Calculated properties

- fluorite CdF2 [No. 225], at 10 GPa: DFT-PBEsol CBM effective mass 0.38 m0 [observed: CdF2 (Fm-3m) at ambient pressure: electron mass = 0.4 m_e]